First-principles data

With DFT (r2SCAN), we obtain for TiN (titanium nitride) (F-43m, #216) a total magnetic moment per atom of 0.00 μB per atom.
Calculations on α-diselenium dibromide with diffusion Monte Carlo on cohesion (with LDA's fixed nodes, against r²SCAN+rVV10) yield a DMC correction to E_coh of -0.20 eV/atom.
Calculations on BiTi2O6 (P-62m, #189) with r²SCAN+rVV10 yield a volume of 12.3 Å3/atom.
Calculations on Cr2TiNb16VO14 (P4/mmm, #123) with DFT (r2SCAN) yield a volume of 12.9 Å3/atom.
With r²SCAN+rVV10, we obtain for the (010) Cs8O(N3)3(SeO4)F surface (P1, #1) (remark: perhaps lowered by a distortion) a surface formation energy of 0.30 J/m^2.
With hybrid DFT (HSE06), we obtain for CoF3 (cobalt trifluoride) (C2/c, #15) a theoretical bandgap energy of 4.11 eV.
Calculations on Co5Ti7N6 (P4/mmm) with DFT (r2SCAN) yield an elastic shear modulus of 149 GPa and a Young's modulus (Y) of 371 GPa.
Calculations on the (210) surface of La2Re2O7 (Fd-3m) with DFT (r2SCAN) (remark: may be polar) yield a surface formation energy of 1.18 J/m^2.
Calculations on Cr(NH3)4ICl2 (C2/m, #12) with hybrid DFT (HSE06) yield a theoretical direct band gap of 4.21 eV.
Calculations on MgBe4O5 (Cmc21, #36) with r²SCAN+U yield a total magnetic moment per atom of 0.00 μB per atom.
With PBEsol+DMFT at 600 K with a fixed double counting, we obtain for Mo2AlGe3 (P1, #1) a proportion of states on the magnetic ions at the poorer edge of the DMFT band gap, defined as 0 if the gap is absent or set by a broad band of 0.00 %.
Calculations on Sr4O3 (R-3m, #166) with DFT (r2SCAN) yield a density ρ of 4.45 g/cm³, an E_coh of 4.70 eV/atom and a density of states at the Fermi level of 0.307 per eV per atom.
With r²SCAN+rVV10, we obtain for CuC (P-3m1, #164) a ΔHf of 0.02 eV/atom.
With r²SCAN+rVV10, we obtain for Sc3AsSe6 (C2/m, #12) a ΔHf of -1.49 eV/atom.
With DFT (r2SCAN), we obtain for the (102) surface of La2FeTiPN3 (P4/nmm) a surface formation energy of 1.19 J/m^2.
Calculations on Cu2ZnO3 (I-4m2, #119) with r²SCAN+U yield an elastic shear modulus of 26 GPa and a Young's modulus (Y) of 74 GPa.